compound & case & theory & remark & ground-state partial charge on Rh from Bader analysis [e] & net Bader charge of the core-ionized rhodium atom, core-hole charge included [e] \\
\hline
adsorbate-free Rh(111) & surface Rh atom (bonded to 9 Rh, and to Ru of the adsorbate; level with the adsorbate-free surface's top heavy atom) beside the adsorbed product of the step Ru(dmbd)(CO)3 → Ru(dmbd)(CO)2* + CO* (dmbd = 2,3-dimethylbutadiene), surface coverage 1.01 nm⁻² & r²SCAN on r²SCAN+rVV10 geometries & the product may have lower forms & -0.12 & -0.22 \\